Simulation summary

Calculations on TmCo3P2 (Pmmn) with DFT-r2SCAN yield an electronic density of states at the Fermi level N(E$_F$) of 0.43 per eV per atom.
Calculations on SrIrCu$_3$ (Cmcm, No. 63) with DFT-r2SCAN yield an electronic density of states at the Fermi level N(E$_F$) of 0.42 per eV per atom.
Calculations on Y5Ta2O12 (C2/m) with DFT-r2SCAN yield an electronic density of states at the Fermi level N(E$_F$) of 0.063 per eV per atom.
Calculations on Cu2PdGe (Fmmm) with DFT-r2SCAN yield an electronic density of states at the Fermi level N(E$_F$) of 0.34 per eV per atom.
Calculations on SrMn$_6$Ge$_6$ (Cmmm, No. 65) with DFT-r2SCAN yield an electronic density of states at the Fermi level N(E$_F$) of 0.52 per eV per atom.
With DFT-r2SCAN, we obtain for Ca5YbO6 (C2/m) an electronic density of states at the Fermi level N(E$_F$) of 0.23 per eV per atom.
Calculations on CoPd$_4$Pt (C2/m, No. 12) with DFT-r2SCAN yield an electronic density of states at the Fermi level N(E$_F$) of 0.84 per eV per atom.
With DFT-r2SCAN, we obtain for Sr$_2$Ir$_4$ZnSb$_3$ (P$\bar{4}$m2, No. 115) an electronic density of states at the Fermi level N(E$_F$) of 0.57 per eV per atom.
Calculations on Hf$_2$TaVGe$_2$ (Immm, No. 71) with DFT-r2SCAN yield an electronic density of states at the Fermi level N(E$_F$) of 0.41 per eV per atom.
With DFT-r2SCAN, we obtain for LaCu$_2$Ga$_2$ (I4/mmm, No. 139) an electronic density of states at the Fermi level N(E$_F$) of 0.55 per eV per atom.
With r2SCAN+rVV10, we obtain for AgCuIn2Se4 (I-42m) an electronic density of states at the Fermi level N(E$_F$) of 0.003 per eV per atom.
With DFT-r2SCAN, we obtain for Ti$_3$Ta$_2$Mo$_3$ (Immm, No. 71) an electronic density of states at the Fermi level N(E$_F$) of 1.23 per eV per atom.